Computed values

clean Pt(111), Pt atom (in C9H15Pt; bonded to 8 C) of the adsorbed product of the step Pt(MeCp)Me3 → C9H15Pt* + H* (Pt(MeCp)Me3 dissociates at a C-H bond of the ring's methyl), surface coverage 0.94 nm⁻²
functional: r2SCAN on r2SCAN+rVV10 geometries
remark: the program warned about the relaxation's electronic state; the product may have lower forms
ground-state Bader charge of Pt: 0.47 e

an extra Pt atom in amorphous Al2O3, charge 0, mean over cells' lowest sites
functional: DFT (r2SCAN)
remark: a learned potential made the glass
net atomic charge of Pt from Bader analysis: -0.31 e
total magnetic moment: 0.0 μ_B

NbSi2 in #180, interstitial platinum (Pt_{i}) diffusion
functional: DFT (r2SCAN)
QTAIM charge of Pt in the ground-state configuration: -2.94 e
μ(Pt) in the lowest-energy state: 0 μ_B
defect relaxation volume in the ground state: 26.3 Å3
nearest platinum-silicon separation in the lowest-energy state: 2.23 angstrom
nearest platinum-niobium separation in the lowest-energy state: 2.75 angstrom

ZrB2 in P6/mmm, Pt migration by the vacancy mechanism, on Zr's site, paired with a vacancy of Zr
functional: DFT (r2SCAN)
QTAIM charge of Pt in the ground-state configuration: -0.35 e
μ(Pt) in the lowest-energy state: 0 μ_B
defect relaxation volume in the ground state: -3.5 Å3
nearest platinum-boron separation in the lowest-energy state: 2.21 angstrom
nearest platinum-zirconium separation in the lowest-energy state: 2.84 angstrom